First-principles data

We ran r2SCAN on P at the Σ7 (321)[-111] symmetric tilt grain boundary in fcc Ir (substituting for Ir, 1.21 solute atoms per nm²) and found that its shortest phosphorus-iridium distance is 2.33 angstrom, its P solute Bader net charge is 0.24 e and its grain boundary expansion relative to the clean boundary, measured along the boundary normal is 0.01 angstrom.